Simulation summary

intermetallic TaSn₂ (Fddd, No. 70) by r²SCAN+D3(BJ)-ATM → enthalpy of formation -0.02 eV atom⁻¹
Hf4ZrS6Se4 (P3m1), neutral Se vacancy (site 4 of 4), 45-atom cell, from the pure elements by r²SCAN+D3(BJ) → energy of formation 3.98 eV
intermetallic HfZr₂Pd (P4/mmm, No. 123), neutral Pd_Zr, 32-atom supercell, referenced to the pure elements by DFT-PBEsol → energy of formation -0.17 eV
CaRuNiGa2 (I-4m2), (100) surface, 8.3 Å film by vdW-DF3-opt1 → calculated bandgap energy 0.00 eV
Cs2In2As2O (C2/m), (010) surface, 4.3 Å film by hybrid DFT (HSE06) → calculated minimum direct band gap 1.393 eV
intermetallic Pt₅Au₄(100) slab (I4/mmm, No. 139), d_slab = 8.5 Å by DFT (LDA) (remark: doubtful: it includes the strain energy of another functional's geometry) → surface energy γ 2.41 J/m2
ordered Zr₀.₅Ti₀.₅Si₂(010) slab (P1̄, No. 2), d_slab = 10.0 Å by DFT (r2SCAN) → density of electronic states g(E) within roughly 0.2 eV on either side of the Fermi level 0.475 states/eV per atom
intermetallic Y₂Cu₃Zn₄Al (P4̄m2, No. 115), neutral Alᵢ, supercell size: 40 atoms by SOGGA → density of electronic states g(E) within roughly 0.4 eV on either side of the Fermi level 0.511 states/eV per atom
stibnite Sb2S3 (Pnma), V substituting for Sb (3-fold site), 12.5% V by DFT (LDA) → total magnetic moment per cell 2 μB, highest spin moment of any atom 2.037 μB
intermetallic CaAuInGa(010) slab (Cmc2₁, No. 36), d_slab = 10.5 Å by DFT (LDA) → vacuum work function 3.01 eV
TiRuP (titanium ruthenium phosphide) (P6̄2m, No. 189), (101̄0) facet, d_slab = 10.7 Å by r²SCAN+SOC → vacuum work function 3.88 eV
Ni₂Pt₂TiSi₃ (nickel platinum titanium silicide) (P2, No. 3) by DFT-PBEsol → average volume per atom 13.1 Å³ per atom
IrCuZn6 (Pmm2), Au substituting for Cu, 1 in 4 by DFT (r2SCAN) → density of electronic states g(E) within roughly 0.4 eV on either side of the Fermi level 0.279 states/eV per atom
delafossite CuGaO2 (R-3m), (10-10) surface, 6.9 Å film by DFT (r2SCAN) → average distance from each atom to its closest neighbor 1.842 Å, geometric slab thickness excluding atomic radii 6.123 Å, closest atom–atom distance 1.712 Å
LaPd₃Ge (lanthanum palladium germanide) (Imma, No. 74) by DFT (r2SCAN) → average volume per atom 20.1 Å³ per atom
TaNbW₂Se₈ (tantalum niobium tungsten selenide) (P3m1, No. 156), Mo_W (site 2 of 2), 1 in every 8 substituted by r²SCAN+rVV10 (remark: doubtful: the cells may differ in a second way, such as a distortion that only some of them made, so their differences needn't come from the stated change) → density of electronic states g(E) within roughly 0.4 eV on either side of the Fermi level 0.353 states/eV per atom
intermetallic Fe₃Pt₂Pd(110) slab (P4/mmm, No. 123), d_slab = 7.6 Å by HISS → vacuum work function 4.63 eV
RbLiH₂Br₄ (I222, No. 23) by PET-MAD-S 1.6 (machine-learned potential) → elastic Debye temperature θD 153.4 K
intermetallic TaRhCu₂ (I4̄m2, No. 119) by BLYP → density of electronic states g(E) within roughly 0.4 eV on either side of the Fermi level 0.590 states/eV per atom
ordered ZnS₀.₂₅Te₀.₇₅ (Amm2, No. 38), Se_Te (site 1 of 2), 1 in every 12 substituted by hybrid DFT (HSE06) (remark: doubtful: it includes the strain energy of another functional's geometry) → energy of substitution -0.50 eV
V₅GaGe₂ (vanadium gallium germanide) (I4/mcm, No. 140), (101) facet, d_slab = 10.6 Å by SOGGA → vacuum work function 4.35 eV
intermetallic TaV₂Co₅(100) slab (I4/mmm, No. 139), d_slab = 3.6 Å by DFT (r2SCAN) → density of electronic states g(E) within roughly 0.2 eV on either side of the Fermi level 1.197 states/eV per atom
RbNaHgF₆ (rubidium sodium mercury fluoride) (P312, No. 149), (112̄0) facet, d_slab = 8.8 Å by hybrid DFT (HSE06) → CBM depth below vacuum 7.95 eV
ordered HgSe₀.₇₅S₀.₂₅ (Cm, No. 8) by MACE-MPA-0 (machine-learned potential) → bulk modulus 41 GPa
HfNi₄P₂ (hafnium nickel phosphide) (P4₂/mnm, No. 136), (001) facet, d_slab = 7.1 Å by DFT (r2SCAN) → density of electronic states g(E) within roughly 0.2 eV on either side of the Fermi level 0.665 states/eV per atom
NiAs-type ScTe, Cd_Sc, 1 in every 24 substituted by hybrid DFT (HSE06) → density of electronic states g(E) within roughly 0.4 eV on either side of the Fermi level 0.483 states/eV per atom
V2IrC (R3m), (11-20) surface, 8.5 Å film by r²SCAN+D3(BJ)-ATM+SOC → density of electronic states g(E) within roughly 0.2 eV on either side of the Fermi level 0.779 states/eV per atom
KAsSeO₆(112̄0) slab (P312, No. 149), d_slab = 4.8 Å by hybrid DFT (HSE06) → ionisation energy 7.87 eV
Si₇C (I4̄2m, No. 121) by BEEF-vdW → calculated widest DOS gap near the Fermi level EF 0.565 eV, calculated gap between the highest occupied and lowest unoccupied levels 0.565 eV
CsYIn₂Cl₆ (cesium yttrium indium chloride) (R3, No. 146) by hybrid DFT (HSE06) → calculated widest DOS gap near the Fermi level EF 4.347 eV, calculated gap between the highest occupied and lowest unoccupied levels 4.347 eV
Ti2W3N5 (P-6m2), O substituting for N (site 2 of 3), 1 in 20 by HISS+SOC → density of electronic states g(E) within roughly 0.4 eV on either side of the Fermi level 0.225 states/eV per atom
NaMg₂InSe₄ (sodium magnesium indium selenide) (I4̄2m, No. 121), (100) facet, d_slab = 12.5 Å by hybrid DFT (HSE06) → average distance from each atom to its closest neighbor 2.563 Å, geometric slab thickness excluding atomic radii 12.45 Å, closest atom–atom distance 2.441 Å